Calculated properties

compound, case, method, remark, "Zn 2p3/2 BE (vs. E_vac of the adsorbate-free surface, one-point calibration to experiment) [eV]"
bare amorphous InGaZnO4, "surface Zn atom (bonded to 3 O, and to Cl of the adsorbate; 1.7 Å below the adsorbate-free surface's top heavy atom) beside intact adsorbed MoO2Cl2, coverage 0.86 per nm²", HSE06 ΔSCF on r2SCAN+rVV10 geometries, "its lab check passed, but had no case like this; one small patch, and a learned potential made the glass; partly dissociated, with a bond stretched by over 18%; its calibration, in a metal, may not carry over; at best metastable, as a reacted form is lower", 1027.95